crystal; symmetry; case; theory; volume [Å^3/atom]
orthorhombic GaAlNP; Pmm2; -; SevenNet-l3i5 (machine-learned potential); 15.2
orthorhombic Ti-Mo-Nb-Ru compound Ti2MoNbRu4; Pmmm; -2.4% biaxial strain in the (100) plane; r²SCAN; 14.4
hexagonal tungsten molybdenum carbide (WMo3C4); P6_3/mmc; -1.2% biaxial strain in the (0001) plane; r²SCAN; 10.3
monoclinic Pt2Ru2GeSi3; Pm; -1.5% biaxial strain in the (001) plane; PBEsol; 14.2
tetragonal sodium calcium antimonide (NaCaSb); P4/nmm; -; PBEsol; 33.9
monoclinic Hf2SiN4; Cc; -; PET-OMat-S (machine-learned potential); 11.8
tetragonal cesium rubidium tantalum oxide (Cs2RbTaO8); I-42m; +1% biaxial strain in the (001) plane; SevenNet-0 (machine-learned potential); 19.5
cubic In4Sb3N; P-43m; -; r²SCAN; 29.2